Computed values

- substrate-free ZrO$_{2}$ film 8 cation layers thick, cut parallel to the (001) plane of the tetragonal P42/nmc crystal, planes indexed using lattice constants 3.6, 3.6, 5.2 Å, after adsorption of 2 H$_{2}$O on each face of the 26 Å² cell: r2SCAN+rVV10 (remark: not checked against measurements; it may have no barrier to the lower form; only metastable) effective CN in cation plane 1, numbered from the surface inward and averaged over both faces 7.5, effective CN in cation plane 2, numbered from the surface inward and averaged over both faces 6.9, effective CN in cation plane 3, numbered from the surface inward and averaged over both faces 7.1, effective CN in cation plane 4, numbered from the surface inward and averaged over both faces 6.9
- substrate-free Hf$_{0.5}$Zr$_{0.5}$O$_{2}$ film 8 cation layers thick, cut parallel to the (100) plane of the tetragonal P42/nmc crystal, indices defined for lattice constants 3.6, 3.6, 5.2 Å, hafnium and zirconium occupying alternate planes, double-sided adsorption with 3 H$_{2}$O per side in a 37 Å² cell: r2SCAN+rVV10 (remark: not checked against measurements; it may have no barrier to the lower form; only metastable) effective CN in cation plane 1, numbered from the surface inward and averaged over both faces 6.3, effective CN in cation plane 2, numbered from the surface inward and averaged over both faces 7.1, effective CN in cation plane 3, numbered from the surface inward and averaged over both faces 6.6, effective CN in cation plane 4, numbered from the surface inward and averaged over both faces 6.8